Calculated properties

[r2SCAN meta-GGA] amorphous Zr–Hf–O–N (21.2 at.% Zr, 15.3 at.% Hf, 44.4 at.% O and 19 at.% N) (remark: a learned potential made the glass): low-frequency dielectric constant = 25.2